Q: What does HSE06+D3(BJ) give for monoclinic C4H8N2S4 (C2/m)?
A: The ΔE_f is -0.04 eV/atom.

Task: estimate the r²SCAN result for MgZnGa (P63/mmc).
Answer: ΔE_f -0.11 eV/atom

Q: What does LDA give for orthorhombic LiZr4In (Cmmm) (remark: doubtful: it includes the strain energy of another functional's geometry)?
A: The ΔE_f is -0.11 eV/atom.

Task: estimate the RPA@r2SCAN result for tetragonal VZrInAl (P4mm).
Answer: ΔE_f -0.21 eV/atom

Task: estimate the HSE06 result for tetragonal RbNaPo (P4/nmm).
Answer: ΔE_f -1.01 eV/atom

Task: estimate the SCAN result for trigonal PdWS2Se2 (P-3m1) (remark: doubtful: it includes the strain energy of another functional's geometry).
Answer: ΔE_f -0.24 eV/atom

Task: estimate the LDA result for cubic Sn3InN (Pm-3m) (remark: doubtful: it includes the strain energy of another functional's geometry).
Answer: ΔE_f 0.31 eV/atom

Task: estimate the PBEsol result for triclinic V9S8 (P1).
Answer: ΔE_f -1.05 eV/atom

Q: What does LAK give for TeAsBr (C2/m) (remark: doubtful: it includes the strain energy of another functional's geometry)?
A: The ΔE_f is -0.24 eV/atom.

Task: estimate the rev-vdW-DF2 result for HfSnPtSe6 (P3m1).
Answer: ΔE_f -0.68 eV/atom

Measurements on AsS (α, realgar, P21/c) find a formation enthalpy of -31.8 kJ/mol, or -0.165 eV/atom (298.15 K).
Task: estimate the PBEsol+D3 result for cubic AsS (Fm-3m) (remark: doubtful: it includes the strain energy of another functional's geometry).
Answer: ΔE_f 0.04 eV/atom

Task: estimate the rMS-RPBEl result for cubic ordered RbMg0.5Hg0.5F3 (Fm-3m).
Answer: ΔE_f -2.44 eV/atom

Q: What does vdW-DF-cx give for monoclinic Ag4PtCu3 (C2/m) (remark: doubtful: it includes the strain energy of another functional's geometry)?
A: The ΔE_f is 0.08 eV/atom.

When Ca3Ti2O7 (Cmc21) is measured, the formation enthalpy is -3950.5 kJ/mol (298 K).
Task: estimate the OFR2 result for tetragonal Ca3Ti2O7 (I4/mmm).
Answer: ΔE_f -3.21 eV/atom

Q: What does HSE06 give for orthorhombic Mg2ZnAs2 (Ibam) (remark: doubtful: it includes the strain energy of another functional's geometry)?
A: The ΔE_f is -0.52 eV/atom.

Task: estimate the MACE-MPA-0 (machine-learned potential) result for hexagonal Ga3O (P6322).
Answer: ΔE_f -0.35 eV/atom

Q: What does LDA give for Sc3AlN4 (P2/m) (remark: doubtful: it includes the strain energy of another functional's geometry)?
A: The ΔE_f is -2.05 eV/atom.

Q: What does PBEsol give for anti-K2NiF4-type Ca4Bi2O?
A: The ΔE_f is -1.58 eV/atom.

Q: What does r2SCAN+rVV10 give for monoclinic BiAs2SbSe2Te4 (Pm)?
A: The ΔE_f is -0.10 eV/atom.

Task: estimate the HSE06 result for orthorhombic ScRhPb (Pnma).
Answer: ΔE_f -0.70 eV/atom

Q: What does MACE-MPA-0 (machine-learned potential) give for Mg3CdHfO6 (R3m)?
A: The ΔE_f is -2.37 eV/atom.

Q: What does PBEsol give for tetragonal NaLaSi2O6 (P4/mmm)?
A: The ΔE_f is -2.85 eV/atom.

Task: estimate the MACE-MPA-0 (machine-learned potential) result for trigonal NbPb2S5Se (P3m1) (remark: doubtful: it includes the strain energy of another functional's geometry).
Answer: ΔE_f -0.23 eV/atom

Q: What does PBEsol give for La2Au6Tl (P-3m1)?
A: The ΔE_f is -0.54 eV/atom.

Task: estimate the MACE-MPA-0 (machine-learned potential) result for trigonal MgLaNi2Ga2 (P-3m1).
Answer: ΔE_f -0.49 eV/atom

Task: estimate the PBEsol result for tetragonal PbB2Se4 (I422).
Answer: ΔE_f -0.23 eV/atom

Q: What does rMS-RPBEl give for orthorhombic MoGe (Pnma) (remark: doubtful: it includes the strain energy of another functional's geometry)?
A: The ΔE_f is -0.07 eV/atom.

Q: What does PET-OMat-S (machine-learned potential) give for In2BiSe (Fd-3m)?
A: The ΔE_f is -0.14 eV/atom.

Task: estimate the r²SCAN result for SrLiSeF (P4/nmm).
Answer: ΔE_f -2.75 eV/atom

Q: What does PBEsol give for orthorhombic Sc4MnRu (Pmmn)?
A: The ΔE_f is -0.13 eV/atom.

Q: What does MACE-MPA-0 (machine-learned potential) give for Fe2Pt5Zn (I4/mmm)?
A: The ΔE_f is -0.30 eV/atom.

Task: estimate the LDA result for hexagonal LaAgSb (P63/mmc) (remark: doubtful: it includes the strain energy of another functional's geometry).
Answer: ΔE_f -0.79 eV/atom